hydrogenated amorphous silicon carbide (SiC:H) with 42% H (modelled as Si40C44H60), one HF molecule, at one cell's lowest site, centred 2.22 Å from the nearest atom of the undisturbed glass, closest contact H to H 1.45 Å / rev-vdW-DF2 on r²SCAN+rVV10 geometries (remark: not checked against measurements; the glass is a bond-switching model) / incorporation energy relative to the isolated gas species (negative if bound): -0.27 eV
appearance of O⁺ from gaseous TaO2(OH) under electron impact (co-products: TaO(OH) + 2 e⁻) / B2GP-PLYP-D3(BJ)//ωB97X-D3(BJ) (remark: not checked against measurements) / E_th (thermochemical, 0 K): 20.45 eV
gas-phase dissociative electron attachment e⁻ + Rh(MeCp)(CO)2 → Rh(MeCp)(CO)⁻ + CO / ωB97M-V//ωB97X-D3(BJ) (remark: not checked against measurements) / E_th (thermochemical, 0 K): 0.73 eV
adsorbate-free Mo(110), Cl atom (bonded to Si) of intact adsorbed SiH2Cl2, at a coverage of 0.89/nm² / r²SCAN on r²SCAN+rVV10 geometries (remark: at best metastable, as a reacted form is lower) / initial-state Bader charge of Cl (no core hole): -0.75 e / Cl Bader charge (core-hole state, incl. hole charge): -0.06 e / increase in the adsorbate's Bader electron population with the core hole (an overestimate of the charge transfer): 0.64
HfO2/SiO2/Si0.75Ge0.25(001) (channel strained to Si), Si atom (bonded to 1 O at 1.67 Å, 2 Si at 2.38 to 2.50 Å and 1 Ge at 2.46 Å; 1.3 Å from the defect's centre; 0.2 Å into the Si0.75Ge0.25 from the Si0.75Ge0.25/SiO2 interface at the channel's upper face) at an O vacancy (charge 0; at the Si0.75Ge0.25/SiO2 interface at the channel's upper face) in a stack / r²SCAN ΔSCF on HSE06 geometries (remark: atoms' shifts narrowly missed their lab check; one small model of the interface; the alloy is an ordered stand-in; the frozen core made Si's shifts 12% too large in test molecules) / Si 2p chemical shift relative to the same atom in the absence of the defect: -0.69 eV
GeH3(SiH3) → GeH3 + SiH3 (gas phase) / B2GP-PLYP-D3(BJ)//ωB97X-D3(BJ) (remark: not checked against measurements) / BDE at 0 K: 3.11 eV
gas-phase dissociative ionization e⁻ + AuCl(CNMe) → Au(CNMe) + Cl⁺ + 2 e⁻, CNMe: methyl isocyanide / ωB97M-V//ωB97X-D3(BJ) (remark: not checked against measurements) / E_th (thermochemical, 0 K): 17.79 eV
α-AlF3(01-12) at the pentacoordinated surface site, ligand transfer F* + SiCl4 → Cl* + SiFCl3, which hands Cl to a top Al atom (originally bonded to 5 F), 1.92 nm² slab cell / transition-state theory on HSE06-D3(BJ)//r²SCAN+rVV10 (remark: r2SCAN+rVV10 missed its lab check on barriers; the products lie above the transition state; this method's largest rise lies between other states) / log10(rate/s⁻¹) per free site, from the gas at 1 Torr and 150 °C: 3.6 / log10(rate/s⁻¹) per free site, from the gas at 1 Torr and 250 °C: 3.0 / log10(rate/s⁻¹) per free site, from the gas at 1 Torr and 350 °C: 2.6 / lg(k/s⁻¹) at 150 °C, reactant already adsorbed: 8.3 / lg(k/s⁻¹) at 250 °C, reactant already adsorbed: 8.9 / lg(k/s⁻¹) at 350 °C, reactant already adsorbed: 9.4
NH3-assisted hydrolysis of the Ge–Si bond in the SiGe cluster model GeH2(SiH3)-SiH3 in aqueous solution, explicit solvation by 3 extra waters, 1 molar etchant, direct channel, not via an adduct / r²SCAN-D4/SMD//B3LYP-D4 (remark: this method missed its lab check; ωB97M-V's barriers for Ge and SiGe are far above those from measured etch rates) / ΔG‡ at 25 °C (maximum rise in G from the reactants or any prior minimum): 154.4 kJ mol⁻¹ / common logarithm of the transition-state theory (TST) rate per bond per second in 1 molar etchant at 25 °C: -14.3
strontium nickel germanide (SrNi3Ge2) (P63/mmc, no. 194), monocrystalline, zero surface specularity, mean over crystallographic orientations / r²SCAN + a Boltzmann size-effect model (remark: not checked against measurements; its bulk resistivity comes from a calculation that missed its lab check) / thin-film resistivity at 295 K and 5 nm thickness: 136 μΩ-cm / thin-film resistivity at 295 K and 10 nm thickness: 103 μΩ-cm / thin-film resistivity at 295 K and 20 nm thickness: 85.2 μΩ-cm / thin-film resistivity at 295 K and 50 nm thickness: 74.5 μΩ-cm
the reaction CCHCHCHCHC* → 2 CHCHC* on Si-terminated Mo3Si(110) / harmonic transition-state theory on r²SCAN+rVV10//rev-vdW-DF2 (remark: the same calculation in rev-vdW-DF2 missed its lab check on barriers) / log10(k_1/s⁻¹), forward step, T = 200 °C: 1.3 / log10(k_1/s⁻¹), forward step, T = 300 °C: 3.4 / log10(k_1/s⁻¹), forward step, T = 400 °C: 4.8 / lg(k_rev/s⁻¹) at 300 °C, site-normalised, unit coverages: -2.9
Ru (P63/mmc, no. 194), [2-1-10] tensile test under a steady hydrostatic tensile preload of 2 GPa, otherwise free to deform, stress and strain zeroed after preloading / PBEsol / true stress at 13.8% elongation: 30.9 GPa / true stress at 15% elongation: 29.3 GPa
amorphous InGaZnO4, Zn atom (bonded to 3 O; to 4 O without the defect; 3.97 Å from the defect) at interstitial H (charge -1; as a hydroxyl; nearest metals Ga at 2.3 Å, In at 2.4 Å, Ga at 2.4 Å, Ga at 2.6 Å and In at 3.0 Å) / HSE06 on r²SCAN geometries (remark: such values missed their lab check; a learned potential made the glass; metals trap two of the electrons, and in HSE06 such forms are almost never as stable as charge +1; includes a lasting rearrangement of the glass) / zinc-67 quadrupolar coupling C_Q: -48.4 MHz
Mo5Ge3C (P63/mcm, no. 193), crystal structure from r2SCAN / r²SCAN + Boltzmann transport with a constant relaxation time (remark: this method missed its lab check on Hall coefficients for a constant mean free path; so anisotropic that a polycrystal's value can lie far from the mean) / ordinary Hall effect (OHE) coefficient in a weak a-axis magnetic field at 295 K (negative for electrons): 0.526 ×10⁻¹⁰ m³/C / ordinary weak-field Hall coefficient at 295 K with the field along the c axis (negative for electron-like carriers): -4.66 ×10⁻¹⁰ m³/C / 295 K ordinary Hall coeff. (low field, avg. over directions, − for electrons, + for holes): -1.20 ×10⁻¹⁰ m³/C
Ga vacancy with added H near the interface of amorphous HfO2 on amorphous InGa3Zn2O8, 3.0 Å from interface 1 on the amorphous InGa3Zn2O8 side / HSE06 (remark: one site in one model; the passivant doesn't stay bonded at the defect; the defect moves or rebonds away from this site) / total spin moment in charge state +4: 0.00 μB / shortest bond length of the H atom, to O, charge state +4: 0.965 Å / IAO charge on the hydrogen atom (q = +4): 0.40 e
monoclinic HfO2 (P21/c, no. 14), Zr–vacancy complex (Zr_Hf–Va_Hf), at the lowest point of the migration energy curve / r2SCAN (remark: a rival form or path lies close; an unsure charge correction; not checked against measurements) / ΔV_rel (q = -4, E_F = E_V): 11.4 Å^3 / V_rel (q = -4, E_F = CBM): 8.0 Å^3